{"formula": "cubic CdS(100)/GaAs(100) interface, lattice match 2", "xc": "r2SCAN+rVV10", "remark": "this method missed its lab check", "conduction band offset ΔEc (positive if lower in GaAs) [eV]": -0.40}
{"formula": "P6/mmm TiB2(10-12) on I4/mmm K2HgO2(001)", "xc": "r2SCAN+rVV10", "minimum atom–atom distance between film and substrate [Å]": 1.88, "interface dipole potential [eV]": 1.89}
{"formula": "baddeleyite-structured ZrO2(111)/Na(110) interface", "xc": "r2SCAN+rVV10", "remark": "this method failed a lab check: a work of adhesion's change between two substrates", "work of separation [J m⁻²]": 0.64, "work of adhesion (limited to the metal's work of cohesion) [J m⁻²]": 0.53, "equilibrium contact angle [°]": 0}
{"formula": "1L-PdSe2/1L-WSSe", "xc": "HSE06 with r2SCAN's spin-orbit shift", "calculated Eg(WSSe) [eV]": 1.904, "calculated Eg(PdSe2) [eV]": 2.252}
{"formula": "RuY electrode on amorphous Al2O3", "xc": "r2SCAN with HSE06 band edges", "remark": "a learned potential made the glass; doubtful", "φBp [eV]": 5.071}
{"formula": "P-6m2 WN(0001) on Pnma BaCO3(100)", "xc": "r2SCAN+rVV10", "remark": "this method failed a lab check: work of separation", "work of separation [J m⁻²]": 1.49}
{"formula": "amorphous Y0.8Ga0.2O1.5 deposited on 4H-SiC", "xc": "r2SCAN with hybrid band edges", "remark": "a learned potential made the glass; this method failed a lab check: barrier for electrons", "electron tunneling barrier [eV]": 0.037}
{"formula": "polar orthorhombic hafnia-structured ZrO2(110)/Pt(001) interface", "xc": "r2SCAN+rVV10", "metal–substrate distance [Å]": 2.08}
{"formula": "CaZn2As2(0001) on top of Sc2O2S(0001)", "xc": "r2SCAN+rVV10", "work of separation [J m⁻²]": 0.48, "minimum atom–atom distance between film and substrate [Å]": 2.29, "interface dipole potential [eV]": 0.77}
{"formula": "amorphous SiO2/largely crystalline HfO2 with a layer of Ti-Ce oxide containing 75% Ti and 25% Ce", "xc": "r²SCAN", "remark": "a learned potential made the glass", "ΔVt [V]": -0.278, "thickness increment Δt [Å]": 2.572, "per-cation energy referenced to the corresponding crystalline oxide [eV]": 0.247}
{"formula": "Mo(100)–PdSe2 monolayer interface", "xc": "r2SCAN+rVV10 with HSE06 band edges", "remark": "the sheet didn't stay whole; this method failed a lab check: a barrier's change between two contacts, against spectra", "φBn [eV]": 1.349, "φBp [eV]": 0.896}
{"formula": "NbSi2/4H-SiC(0001) stack", "xc": "r²SCAN", "γ_int [J m⁻²]": 2.56}
{"formula": "Ga2AsP(112) [zincblende (110)] on top of InGaP2(112) [zincblende (110)], lattice match 2", "xc": "r2SCAN+rVV10", "work of separation [J m⁻²]": 1.86, "d_min across the interface [Å]": 2.35, "interface dipole energy [eV]": 0.07}
{"formula": "Ti3Hf electrode on amorphous HfSiO4", "xc": "r²SCAN", "remark": "a learned potential made the glass; this method failed a lab check: effective work function on HfO₂", "effective work function (EWF) [eV]": 3.902}
{"formula": "SiO2(001) (I-42d) on top of Ni(100)", "xc": "r2SCAN+rVV10", "remark": "this method missed its lab check", "film electronic permittivity (out-of-plane)": 2.21}
{"formula": "Au3Cu on InGaAs2(001)", "xc": "r²SCAN", "γ_int [J m⁻²]": 0.56}
{"formula": "YSi/Si(001) stack, with segregated Pt", "xc": "r²SCAN", "γ_int [J m⁻²]": 0.35}
{"formula": "baddeleyite-structured ZrO2(001)/Zn(0001) interface", "xc": "r2SCAN+rVV10", "remark": "this method failed a lab check: a work of adhesion's change between two substrates", "work of separation [J m⁻²]": 0.64, "work of adhesion (limited to the metal's work of cohesion) [J m⁻²]": 0.64, "equilibrium contact angle [°]": 84}
{"formula": "AlAs/Zn0.75Mg0.25S0.1875Se0.8125 on Ge(110)", "xc": "HSE06 with spin–orbit coupling", "valence band offset ΔEv (positive if lower in Zn0.75Mg0.25S0.1875Se0.8125) [eV]": 0.864, "calculated Eg(AlAs) [eV]": 1.967, "calculated Eg(Zn0.75Mg0.25S0.1875Se0.8125) [eV]": 2.679}
{"formula": "PtTe2(0001) on top of MgAl2C2(0001)", "xc": "r2SCAN+rVV10", "remark": "this method failed a lab check: work of separation", "work of separation [J m⁻²]": 0.54}
{"formula": "crystalline Ti3Mo electrode on amorphous ZrO2, with 7 O/nm² at the interface", "xc": "r²SCAN", "remark": "a learned potential made the glass", "work function Φ of the detached electrode [eV]": 4.271, "unrelaxed interfacial separation energy per unit area [J m⁻²]": 3.032}
{"formula": "SrZrO3", "sg": "Pnma", "xc": "r²SCAN", "remark": "a coarse k-mesh leaves it low", "high-frequency permittivity ε∞": 4.2}
{"formula": "Si0.3125Ge0.6875/Si0.5Ge0.5, coherently strained to (001)-oriented Si0.5Ge0.5", "xc": "HSE06 with spin–orbit coupling", "conduction band offset ΔEc (positive if lower in Si0.3125Ge0.6875) [eV]": -0.121, "valence band offset ΔEv (positive if lower in Si0.5Ge0.5) [eV]": 0.197, "calculated Eg(Si0.3125Ge0.6875) [eV]": 0.892, "calculated Eg(Si0.5Ge0.5) [eV]": 0.968}
{"formula": "amorphous Si0.6B0.4O0.72N0.72 deposited on 4H-SiC", "xc": "r2SCAN with hybrid band edges", "remark": "a learned potential made the glass", "hole tunneling barrier [eV]": 0.608}
{"formula": "BaTe3(100) on top of NbBO4(110)", "xc": "r2SCAN+rVV10", "work of separation [J m⁻²]": 0.60, "minimum atom–atom distance between film and substrate [Å]": 2.58, "interface dipole potential [eV]": -0.81}
{"formula": "K0.5Na0.5NbO3/La0.5Y0.5ScO3 on K0.5Na0.5NbO3(001)", "xc": "a dielectric-dependent hybrid with spin–orbit coupling", "valence band offset ΔEv (positive if lower in La0.5Y0.5ScO3) [eV]": 0.067, "calculated Eg(K0.5Na0.5NbO3) [eV]": 3.067, "calculated Eg(La0.5Y0.5ScO3) [eV]": 6.356}
{"formula": "EuSi2/β-Ga2O3(100) stack", "xc": "r2SCAN with HSE06 band edges", "remark": "this method failed its lab check", "φBn [eV]": 0.08, "φBp [eV]": 4.11}
{"formula": "K(110) on top of Dy2O3(110)", "xc": "r2SCAN+rVV10", "remark": "this method failed a lab check: work of separation", "work of separation [J m⁻²]": 0.61}
{"formula": "Co in place of Ni at the interface of NiSi2(110) on Si(110)", "case": "1.59×10¹⁴ per cm²", "xc": "r²SCAN", "remark": "an idealized interface; this method failed its lab check", "Schottky barrier height for electrons [eV]": 0.34, "p-type Schottky barrier height [eV]": 0.44}
{"formula": "Ta2Co/4H-SiC(000-1) stack", "xc": "r²SCAN", "γ_int [J m⁻²]": 1.65}
{"formula": "In0.4375Al0.3125Ga0.25P/In0.125Al0.875P, coherently strained to (001)-oriented In0.25Ga0.75P", "xc": "HSE06 with spin–orbit coupling", "conduction band offset ΔEc (positive if lower in In0.4375Al0.3125Ga0.25P) [eV]": -0.323, "valence band offset ΔEv (positive if lower in In0.125Al0.875P) [eV]": 0.358, "calculated Eg(In0.4375Al0.3125Ga0.25P) [eV]": 2.114, "calculated Eg(In0.125Al0.875P) [eV]": 2.149}
{"formula": "LaSb5O12(10-14)/rhombohedral GeTe(11-20) interface", "xc": "r2SCAN+rVV10 with HSE06 band edges", "valence band offset ΔEv (positive if lower in GeTe) [eV]": -3.55, "conduction band offset ΔEc (positive if lower in GeTe) [eV]": 0.45}